{"formula": "reconstructed F-terminated a-Al₂O₃ surface", "case": "recoil ejection of O from the surface, outward normal impulse on the oxygen atom, bound to the surface via 2 aluminum neighbors and recessed 2.28 Å from the highest atom, recoil energy 10.96 eV, one trajectory in a 1.11 nm² cell at 0 K", "xc": "r²SCAN molecular dynamics", "remark": "a learned potential made the glass", "E_⊥(O) at t = 4.78 fs [eV]": 9.54, "E_⊥(O) at t = 10.21 fs [eV]": 6.32, "E_⊥(O) at t = 15.92 fs [eV]": 3.57, "E_⊥(O) at t = 25.48 fs [eV]": 1.78, "E_⊥(O) at t = 38.09 fs [eV]": 0.93, "E_⊥(O) at t = 57.62 fs [eV]": 0.39}